At the optB88-vdW on rev-vdW-DF2 geometries level, an ordered monolayer of the thiol C12H23F3S (R-SH → RS* + ½ H2, R = 12,12,12-trifluorododecyl) on bare Co(0001) (3.81 molecules per nm², 1 per cell) (remark: not checked against measurements; uncertain by about 0.2 μB) shows an adsorbate-induced shift in the spin moment of the FM slab of -0.5 μB per molecule.